First-principles data

HSE06 on r²SCAN geometries run on an extra Ir atom in phosphosilicate glass with one P to eight Si, charge +2, Fermi level at mid-gap, mean over cells' lowest sites (remark: not checked against measurements; the glass is a bond-switching model) finished: solution energy with a gas-phase Ir atom as reference = -0.43 eV
DD-PBE0 on r²SCAN geometries run on added Rh atom in a-MgSiO3, in charge state +1, EF = (E_VBM + E_CBM)/2, averaged over the most favourable site per cell (remark: not checked against measurements; a learned potential made the glass; the glass settled further in some cells) finished: solution energy with a gas-phase Rh atom as reference = -2.59 eV
PBEsol on rescaled r²SCAN geometries run on zirconium disilicide [Cmcm], P bound to the Zr vacancy, P coordinated by 2 Si and 5 Zr, one Si displaced from its own site onto the Zr sublattice, vacancy formation energy included, P referenced to P2 gas and removed Zr to elemental Zr (remark: not checked against measurements) finished: solution energy without ZPE correction = 2.85 eV, solution energy E_sol with r²SCAN ZPE = 2.88 eV
r2SCAN run on ScAl [Pm-3m], interstitial B, most stable site, B next to 2 Al and 4 Sc, B taken from B2H6 with release of H2 (remark: not checked against measurements) finished: solution energy without ZPE correction = 1.08 eV, dissolution energy including zero-point vibrational energy = 0.76 eV
HSE06 on r²SCAN geometries run on an extra Ir atom in amorphous SiOₓ with x = 1.5, charge 0, mean over cells' lowest sites (remark: not checked against measurements; the glass is a bond-switching model) finished: solution energy with a gas-phase Ir atom as reference = -5.32 eV
RPBE on r²SCAN geometries run on trimolybdenum silicide [Pm-3n], Re_{Si}, chemical potentials bounded by the elemental phases or spontaneous vacancy formation, competing compounds not considered (remark: not checked against measurements) finished: Re impurity formation energy in the Mo-rich limit, referenced to bulk Re = 0.63 eV, Re impurity formation energy in the Si-rich limit, referenced to bulk Re = 1.85 eV
optB86b-vdW on r²SCAN geometries run on TiSi2 [Cmcm], Li on Ti's site (remark: not checked against measurements) finished: dissolution energy of Li with elemental bulk Li and Ti as reference states = 2.12 eV
PBEsol on rescaled r²SCAN geometries run on hafnium diboride [P6/mmm], N bound to the B vacancy, N adjacent to 2 B, including the cost of creating the vacancy, NH3 as N source with H2 as by-product, elemental reservoir for the removed B (remark: not checked against measurements) finished: solution energy without ZPE correction = 4.64 eV, solution energy E_sol with r²SCAN ZPE = 4.21 eV